Computed values

Crystal, System, Theory, Remark, Result
aqueous cleavage of the Al-O bond of Al(OH)2(H2O)-OSi(OH)3 (a cluster model of a silicate of Al) by HO2⁻ (keeping its O-O bond), "extra explicit waters: 3, etchant: 1 M, path: new group binds to the metal first", ωB97M-V/C-PCM//B3LYP-D4, "this method missed its lab check; the metal has fewer neighbors than in many solids, so may react far more easily than its film; the metal may hold too few waters; ωB97M-V's barriers on metals are below measured ones; forms with a further bridge, which can be much lower, were left out", Gibbs free energy barrier at 25 °C (largest rise from the reactants or any preceding minimum) 68.7 kJ/mol; per-bond log10 TST rate (rate in s⁻¹) for 1 M etchant at T = 25 °C 0.8
the aqueous cleavage of the Si-O bond of SiF3-OSi(OSiH3)3 (a cluster model of SiO2) by F⁻, "3 further explicit waters, etchant at 1 mol/L, an alternative to the lowest path found, associative path", PBE0-D3(BJ)/SMD//B3LYP-D4, "this method missed its lab check; rough, as a constrained structure stands in for a saddle", Gibbs free energy barrier at 25 °C (largest rise from the reactants or any preceding minimum) 43.6 kJ/mol
the aqueous oxidation of the Ge-Ge bond of GeH2(OH)-GeH3 (a cluster model of germanium) by peracetic acid, "3 further explicit waters, etchant at 1 mol/L, multistep oxidation", ωB97M-V/SMD//B3LYP-D4, "this method missed its lab check; B3LYP-D4 and ωB97M-V disagree, so the saddle may be misplaced; probably too high, as this functional overestimates saddles with a long O-O bond; ωB97M-V's barriers for Ge and SiGe are far above those from measured etch rates", Gibbs free energy barrier at 25 °C (largest rise from the reactants or any preceding minimum) 109.7 kJ/mol; per-bond log10 TST rate (rate in s⁻¹) for 1 M etchant at T = 25 °C -6.4; Eyring log(k2/M⁻¹ s⁻¹) per bond at 25 °C and infinite dilution -6.4
cleavage of the Si–Ge bond by aqueous F⁻ in the SiF3-GeH3 cluster model of SiGe, "explicit solvation by 3 further H2O, 1 mol dm⁻³ etchant, by an associative mechanism", ωB97M-V/C-PCM//B3LYP-D4, this method missed its lab check; ωB97M-V's barriers for Ge and SiGe are far above those from measured etch rates, Gibbs free energy barrier at 25 °C (largest rise from the reactants or any preceding minimum) 52.5 kJ/mol; per-bond log10 TST rate (rate in s⁻¹) for 1 M etchant at T = 25 °C 3.6
"Si(OSiH3)(OH)2–OSiH3 + H2O (aqueous Si–O cleavage assisted by HF, SiO2 cluster model)", "3 additional explicit H₂O, etchant at 1 mol L⁻¹, alternative pathway (associative) rather than the lowest found", PBE0-D3(BJ)/SMD//B3LYP-D4, this method missed its lab check, Gibbs free energy barrier at 25 °C (largest rise from the reactants or any preceding minimum) 88.7 kJ/mol
Si-Ge oxidation reaction of SiH2(OH)-Ge(SiH3)3 (a molecular model of SiGe) with aqueous peroxyacetic acid, "reactants plus 3 explicit H2O, etchant conc. 1 M, multistep oxidative route", PBE0-D3(BJ)/SMD//B3LYP-D4, this method missed its lab check; ωB97M-V's barriers for Ge and SiGe are far above those from measured etch rates, Gibbs free energy barrier at 25 °C (largest rise from the reactants or any preceding minimum) 66.2 kJ/mol; per-bond log10 TST rate (rate in s⁻¹) for 1 M etchant at T = 25 °C 1.2
wet-chemical oxidation of the Ge-Si bond in SiGe (GeH2(SiH3)-SiH3 cluster) by F⁻-containing aqueous H2O2, "3 extra waters included explicitly, relative to the preassociated etchant at 1 M, multistep oxidation path", LC-ωPBE-D3(BJ)/SMD//B3LYP-D4, this method missed its lab check; ωB97M-V's barriers for Ge and SiGe are far above those from measured etch rates, Gibbs free energy barrier at 25 °C (largest rise from the reactants or any preceding minimum) 136.4 kJ/mol; log10 of the Eyring rate constant per bond (s⁻¹) at 25 °C and 1 M preassociated etchant -11.1
"aqueous-phase Si–N bond cleavage by H2O, aided by ethylenediamine, in the SiN_x model cluster Si(NHSiH3)2F-NHSiH3", "3 additional explicit H₂O, etchant at 1 mol L⁻¹, alternative pathway (associative) rather than the lowest found", PBE0-D3(BJ)/SMD//B3LYP-D4, this method missed its lab check; ωB97M-V's Si-N barriers are far below those from measured etch rates, Gibbs free energy barrier at 25 °C (largest rise from the reactants or any preceding minimum) 48.6 kJ/mol
cleavage of the Si–C bond in Si(OH)F2-CH2SiH3 (model cluster for SiC or SiCO) by aqueous OH⁻, "explicit solvation by 3 further H2O, 1 mol dm⁻³ etchant, by an associative mechanism", ωB97M-V/C-PCM//B3LYP-D4, this method missed its lab check, Gibbs free energy barrier at 25 °C (largest rise from the reactants or any preceding minimum) 123.1 kJ/mol; per-bond log10 TST rate (rate in s⁻¹) for 1 M etchant at T = 25 °C -8.8
hydrolytic cleavage of the silicon–germanium bond of the SiGe model compound SiH(GeH3)(OH)-GeH3 by H2O in an aqueous medium, "pure water, 3 explicit water molecules added, direct reaction, no adduct formed", PBE0-D3(BJ)/SMD//B3LYP-D4, this method missed its lab check; ωB97M-V's barriers for Ge and SiGe are far above those from measured etch rates, Gibbs free energy barrier at 25 °C (largest rise from the reactants or any preceding minimum) 81.9 kJ/mol; decadic logarithm of the Eyring–Polanyi rate per bond in s⁻¹ at 25 °C in neat water -1.5
the aqueous cleavage of the Si-O bond of Si(CH=CH2)(OH)2-OSiH3 (a cluster model of a low-k film or a silane's monolayer) by water (helped by H3PO4), "3 further explicit waters, etchant at 1 mol/L, associative path", ωB97M-V/C-PCM//B3LYP-D4, this method missed its lab check, Gibbs free energy barrier at 25 °C (largest rise from the reactants or any preceding minimum) 95.8 kJ/mol; per-bond log10 TST rate (rate in s⁻¹) for 1 M etchant at T = 25 °C -4.0
the aqueous oxidation of the Ge-H bond of GeH(GeH3)2-H (a cluster model of germanium) by H2O2, "6 further explicit waters, etchant at 1 mol/L, one-step oxidation", LC-ωPBE-D3(BJ)/SMD//B3LYP-D4, "this method missed its lab check; B3LYP-D4 and ωB97M-V disagree, so the saddle may be misplaced; ωB97M-V's barriers for Ge and SiGe are far above those from measured etch rates", Gibbs free energy barrier at 25 °C (largest rise from the reactants or any preceding minimum) 181.7 kJ/mol; per-bond log10 TST rate (rate in s⁻¹) for 1 M etchant at T = 25 °C -19.0
Ge–Si bond oxidation in GeF3-SiH3 (SiGe model cluster) by aqueous HO2⁻, "reactants plus 3 explicit H2O, etchant conc. 1 M, multistep oxidative route", PBE0-D3(BJ)/SMD//B3LYP-D4, this method missed its lab check; ωB97M-V's barriers for Ge and SiGe are far above those from measured etch rates, Gibbs free energy barrier at 25 °C (largest rise from the reactants or any preceding minimum) 56.2 kJ/mol; per-bond log10 TST rate (rate in s⁻¹) for 1 M etchant at T = 25 °C 2.9
aqueous cleavage of the Si-N bond of Si(OH)3-NHSiH3 (a cluster model of silicon nitride) by H2O2 (keeping its O-O bond), "3 additional explicit H₂O, etchant at 1 mol L⁻¹, alternative pathway (associative) rather than the lowest found", LC-ωPBE-D3(BJ)/SMD//B3LYP-D4, this method missed its lab check; ωB97M-V's Si-N barriers are far below those from measured etch rates, Gibbs free energy barrier at 25 °C (largest rise from the reactants or any preceding minimum) 102.1 kJ/mol
Si-Si scission by HF(aq) (Si model cluster: SiH(SiH3)(OH)-SiH3), "3 additional explicit H₂O, etchant at 1 mol L⁻¹, alternative pathway (associative) rather than the lowest found", LC-ωPBE-D3(BJ)/SMD//B3LYP-D4, this method missed its lab check, Gibbs free energy barrier at 25 °C (largest rise from the reactants or any preceding minimum) 104.4 kJ/mol
"Si(OH)3-NHSiF3 + H2O reaction in aqueous solution (Si–N cleavage, silicon nitride cluster model)", associative reaction in pure water with 3 more waters included explicitly, PBE0-D3(BJ)/SMD//B3LYP-D4, this method missed its lab check; ωB97M-V's Si-N barriers are far below those from measured etch rates, Gibbs free energy barrier at 25 °C (largest rise from the reactants or any preceding minimum) 80.2 kJ/mol; decadic logarithm of the Eyring–Polanyi rate per bond in s⁻¹ at 25 °C in neat water -1.3
the aqueous cleavage of the Ge-O bond of GeH2(SiH3)-OH (a cluster model of SiGe) by OH⁻, "3 further explicit waters, etchant at 1 mol/L, associative path", r2SCAN-D4/SMD//B3LYP-D4, this method missed its lab check, Gibbs free energy barrier at 25 °C (largest rise from the reactants or any preceding minimum) 32.7 kJ/mol; per-bond log10 TST rate (rate in s⁻¹) for 1 M etchant at T = 25 °C 7.1
the aqueous cleavage of the Si-N bond of Si(NH2)(OH)2-NH2 (a cluster model of silicon nitride) by HF, "3 further explicit waters, etchant at 1 mol/L, an alternative to the lowest path found, associative path", LC-ωPBE-D3(BJ)/SMD//B3LYP-D4, this method missed its lab check; ωB97M-V's Si-N barriers are far below those from measured etch rates, Gibbs free energy barrier at 25 °C (largest rise from the reactants or any preceding minimum) 35.3 kJ/mol
aqueous cleavage of the B-N bond of B(NH2)(OH)-NHB(NH2)2 (a cluster model of boron nitride) by HF2⁻, "explicit solvation by 3 further H2O, 1 mol dm⁻³ etchant, by an associative mechanism", LC-ωPBE-D3(BJ)/SMD//B3LYP-D4, this method missed its lab check, Gibbs free energy barrier at 25 °C (largest rise from the reactants or any preceding minimum) 57.9 kJ/mol; per-bond log10 TST rate (rate in s⁻¹) for 1 M etchant at T = 25 °C 2.7
Si–C bond hydrolysis of the low-k SiCOH model cluster Si(CH3)3-CH3 in liquid water, "3 further explicit waters, in pure water, dissociative path", PBE0-D3(BJ)/SMD//B3LYP-D4, this method missed its lab check, Gibbs free energy barrier at 25 °C (largest rise from the reactants or any preceding minimum) 213.5 kJ/mol; decadic logarithm of the Eyring–Polanyi rate per bond in s⁻¹ at 25 °C in neat water -24.6
"Si nitride Si-N scission by HF (Si(NH2)3-NHSiF3 cluster, aqueous phase)", "explicit solvation by 3 further H2O, 1 mol dm⁻³ etchant, by an associative mechanism", PBE0-D3(BJ)/SMD//B3LYP-D4, "this method missed its lab check; probably overstates the barrier, as another protonated group would leave first; ωB97M-V's Si-N barriers are far below those from measured etch rates", Gibbs free energy barrier at 25 °C (largest rise from the reactants or any preceding minimum) 87.8 kJ/mol; per-bond log10 TST rate (rate in s⁻¹) for 1 M etchant at T = 25 °C -2.6
aqueous cleavage of the Si-O bond of Si(OSiH3)2(OH)-OSiH3 (a cluster model of SiO2) by water (helped by acetic acid), "explicit solvation by 3 further H2O, 1 mol dm⁻³ etchant, by an associative mechanism", ωB97M-V/SMD//B3LYP-D4, this method missed its lab check, Gibbs free energy barrier at 25 °C (largest rise from the reactants or any preceding minimum) 85.9 kJ/mol; per-bond log10 TST rate (rate in s⁻¹) for 1 M etchant at T = 25 °C -2.3; Eyring log(k2/M⁻¹ s⁻¹) per bond at 25 °C and infinite dilution -2.3
"HF-assisted Si(NHSiH3)2(OH)-NHSiH3 + H2O reaction (aqueous Si–N cleavage, silicon nitride cluster model)", "explicit solvation by 3 further H2O, 1 mol dm⁻³ etchant, by an associative mechanism", PBE0-D3(BJ)/SMD//B3LYP-D4, this method missed its lab check; ωB97M-V's Si-N barriers are far below those from measured etch rates, Gibbs free energy barrier at 25 °C (largest rise from the reactants or any preceding minimum) 67.0 kJ/mol; per-bond log10 TST rate (rate in s⁻¹) for 1 M etchant at T = 25 °C 1.0
Si-Ge oxidation reaction of Si(GeH3)2(OH)-GeH3 (a molecular model of SiGe) with aqueous peroxyacetic acid, "explicit solvation by 3 further H2O, 1 mol/L etchant, a pathway other than the lowest identified, oxidation proceeding in one step", PBE0-D3(BJ)/SMD//B3LYP-D4, this method missed its lab check; ωB97M-V's barriers for Ge and SiGe are far above those from measured etch rates, Gibbs free energy barrier at 25 °C (largest rise from the reactants or any preceding minimum) 88.8 kJ/mol